Calculations on LaCoGeN (space group P4/nmm, No. 129) with PBEsol+SOC yield an electronic DOS in a window of about ±0.2 eV centered on the Fermi energy of 0.501 states/eV per atom. With PBEsol, we obtain for a (10-10)-oriented surface of TiNbFe4 (space group P-3m1, No. 164) (4.0 Å thick layer) (remark: doubtful) an electronic DOS in a window of about ±0.2 eV centered on the Fermi energy of 1.393 states/eV per atom, a spin polarisation near the Fermi level of -38.02 % and a maximum local spin moment of 2.340 μ_B. Calculations on a (110)-oriented surface of half-Heusler MgPdSb (6.6 Å thick layer) with PBEsol yield an electronic DOS in a window of about ±0.2 eV centered on the Fermi energy of 0.587 states/eV per atom. Calculations on the (010) surface of Ta3W3Mo2 (space group Immm) (11.3 Å film) with PBEsol yield an electronic DOS in a window of about ±0.2 eV centered on the Fermi energy of 0.618 states/eV per atom. With HSE06, we obtain for a (010)-oriented surface of La3Pd3Ge (space group Imm2, No. 44) (10.8 Å thick layer) an electronic DOS in a window of about ±0.2 eV centered on the Fermi energy of 0.504 states/eV per atom. Calculations on the (100) surface of BaCoSi2 (space group Pmmn) (9.7 Å film) with LDA yield an electronic DOS in a window of about ±0.2 eV centered on the Fermi energy of 0.803 states/eV per atom. With PBEsol, we obtain for a film, in (100) orientation, of SrAu4ZnIn (thickness ~7 Å, Cu replacing the outermost Au atoms) (remark: doubtful) an electronic DOS in a window of about ±0.2 eV centered on the Fermi energy of 0.352 states/eV per atom. Calculations on a (101)-oriented surface of Y5NiAu4 (space group P4/mmm, No. 123) (10.3 Å thick layer) with HSE06 yield an electronic DOS in a window of about ±0.2 eV centered on the Fermi energy of 0.488 states/eV per atom. Calculations on a (10-11)-oriented surface of Ag5Al2 (space group R-3m, No. 166) (7.5 Å thick layer) with vdW-DF-C09 (remark: doubtful: the cells may differ in a second way, such as a distortion that only some of them made, so their differences needn't come from the stated change) yield an electronic DOS in a window of about ±0.2 eV centered on the Fermi energy of 0.401 states/eV per atom. With r2SCAN+D3(BJ), we obtain for a (110)-oriented surface of Y4TaN5 (space group I4, No. 79) (21.1 Å thick layer) an electronic DOS in a window of about ±0.2 eV centered on the Fermi energy of 0.321 states/eV per atom. With LDA, we obtain for the (100) surface of Mg3Ir2Cu (space group Cmmm) (4.3 Å film) an electronic DOS in a window of about ±0.2 eV centered on the Fermi energy of 0.444 states/eV per atom. Calculations on a (010)-oriented surface of Ca3Mg2In3 (space group Immm, No. 71) (7.4 Å thick layer) with r2SCAN+D3(BJ)-ATM (remark: doubtful) yield an electronic DOS in a window of about ±0.2 eV centered on the Fermi energy of 0.761 states/eV per atom. Calculations on a (11-20)-oriented surface of Ti4AuAsN2 (space group P-6m2, No. 187) (7.7 Å thick layer) with r2SCAN yield an electronic DOS in a window of about ±0.2 eV centered on the Fermi energy of 0.508 states/eV per atom. Calculations on Sc5Au4In (space group P4/mmm, No. 123) with PBEsol yield an electronic DOS in a window of about ±0.2 eV centered on the Fermi energy of 0.789 states/eV per atom. With optPBE-vdW, we obtain for a (110)-oriented surface of Mo5Pt4 (space group I4/mmm, No. 139) (17.7 Å thick layer) an electronic DOS in a window of about ±0.2 eV centered on the Fermi energy of 0.922 states/eV per atom. Calculations on a (010)-oriented surface of Ba6PN2 (space group C2/m, No. 12) (6.2 Å thick layer) with HSE06 yield an electronic DOS in a window of about ±0.2 eV centered on the Fermi energy of 0.385 states/eV per atom.